First-principles data

Calculations on an isolated slab with 8 metal-atom layers built from bulk non-polar Pbcn HfO2 in the (011) orientation (2 adsorbed H2O per face per 38 Å² surface unit cell, indices based on a 4.9 × 5.7 × 5.2 Å unit cell) with one-shot HSE06 on r²SCAN+rVV10 orbitals and geometries (remark: not checked against measurements) yield an excess energy over the bulk monoclinic (P21/c) polymorph and free H2O molecules at 0 K of 180.9 meV per cation and a bulk energy of the parent phase with respect to monoclinic P21/c bulk of 65.4 meV per cation.

With HSE06 ΔSCF on r²SCAN+rVV10 geometries, we obtain for a C atom (in C10H16, which has no bond to the surface; bonded to H and 3 C) of reacted Sr(C5Me5)2 (split into C10H15Sr (on O) and C10H16 (with H from the slab, with no bond to the surface)) on α-cristobalite SiO2(101) surface with 4.9 single silanol groups per nm² (adsorbate coverage of 0.61 per nm²) (remark: its lab check passed, but had no case like this; other products may be lower) a C 1s binding energy (referenced to the vacuum level of the adsorbate-free surface, calibrated to one measured line) of 290.10 eV.